DFT results

O vacancy with 2 neighboring O replaced by 2 N, near the a-SiO₂/a-InGaZnO₄ interface, a-InGaZnO₄ side of interface 2, d = 1.2 Å; HSE06 (remark: one site in one model; one charge is only metastable; the glass itself may hold the carrier; this method missed its lab check); transition level above valence band of amorphous InGaZnO4 (0/-1) 3.47 eV; transition level above valence band of amorphous InGaZnO4 (0/-2) 2.93 eV
missing O atom with S added, near the boundary of amorphous Al₂O₃ on amorphous InGaZnO₄, a-InGaZnO₄ side of interface 1, d = 0.2 Å; HISS (remark: one site in one model; one charge is only metastable; the glass itself may hold the carrier; includes a wider rearrangement of the stack; the same calculation in HSE06 missed its lab check); transition level above valence band of amorphous InGaZnO4 (+4/+3) 3.65 eV